DFT results

According to r2SCAN+rVV10, orthorhombic Rb$_2$PtAs$_2$ (Cmcm) has an energy of formation of -0.60 eV/atom.

According to r2SCAN+rVV10 and r2SCAN, tetragonal MgHgSe$_2$ (I-42d) has an elastic constant (C11) of 61.6 GPa, an elastic constant (C12) of 46.1 GPa, an elastic constant (C13) of 46.5 GPa, an elastic constant (C33) of 64.4 GPa, an elastic constant (C44) of 21.8 GPa and an elastic constant (C66) of 21.8 GPa.

According to HSE06 with spin–orbit coupling, electrons in RbGeIO6 (P312) has a Seebeck coefficient at 300 K (doping 1e+18 per cm³) of -435 μV/K, a Seebeck coefficient at 300 K (doping 1e+19 per cm³) of -242 μV/K, a Seebeck coefficient at 300 K (doping 1e+20 per cm³) of -86 μV/K and a Seebeck coefficient at 300 K (doping 1e+21 per cm³) of -23 μV/K.

According to r2SCAN meta-GGA, antifluorite Li$_2$Se has a nearest neighbours (Li–Se) of 2.59 Å.

According to HSE06 with spin–orbit coupling, Ag2HgSnSeS3 (Cm) has a undoped conductivity over relaxation time (600 K) of 0.0014 ×10¹⁸ per Ω m s and a undoped conductivity over relaxation time (900 K) of 0.041 ×10¹⁸ per Ω m s.

At the r2SCAN meta-GGA level, hexagonal Pr$_3$UO$_6$Cl$_3$ (P6$_3$/m) (at T = 600 K) shows a median speed (heat carriers along the best direction) of 1.9 km/s and a median lifetime (heat carriers along the best direction) of 1.8 ps.

At the r2SCAN meta-GGA level, tetragonal AgCd$_2$GaO$_4$ (I-42m) (remark: may be too low, without LO-TO splitting) shows a highest phonon frequency of 648 cm-1.

According to r2SCAN with spin–orbit coupling, holes in HfTiO4 (I-4m2) has a Seebeck coefficient at 900 K (doping 1e+18 per cm³) of 832 μV/K, a Seebeck coefficient at 900 K (doping 1e+19 per cm³) of 634 μV/K, a Seebeck coefficient at 900 K (doping 1e+20 per cm³) of 436 μV/K and a Seebeck coefficient at 900 K (doping 1e+21 per cm³) of 245 μV/K.

According to r2SCAN meta-GGA, AlSiO3 (P-31m) (at 300 K) has a cubic forces at classical thermal displacements percent of harmonic of 12, a four phonon percent of heat carrying phonons scattering of 2 and a tunnelling percent of conductivity of 1.

At the HSE06 with spin–orbit coupling level, electrons in TiSn2O6 (P42/mnm) shows a Seebeck coefficient at 600 K (doping 1e+18 per cm³) of -598 μV/K, a Seebeck coefficient at 600 K (doping 1e+19 per cm³) of -400 μV/K, a Seebeck coefficient at 600 K (doping 1e+20 per cm³) of -213 μV/K and a Seebeck coefficient at 600 K (doping 1e+21 per cm³) of -89 μV/K.

According to r2SCAN meta-GGA, trigonal CaBiRuO$_6$ (P-31c) has a vibrational free energy (50 K) of 64 meV/atom, a vibrational free energy (100 K) of 62 meV/atom, a vibrational free energy (200 K) of 52 meV/atom, a vibrational free energy (298 K) of 35 meV/atom, a vibrational free energy (600 K) of -54 meV/atom and a vibrational free energy (1000 K) of -228 meV/atom.

According to r2SCAN and HSE06, monoclinic Nb$_2$O$_2$F$_3$ (C2/c) has an electronic permittivity of 5.54, an ionic permittivity of 8.38, a refractive index of 2.35, a birefringence of 0.640, a reflectance below the gap of 0.163 and an electronic polarisability of 13.0 Å³ per formula unit.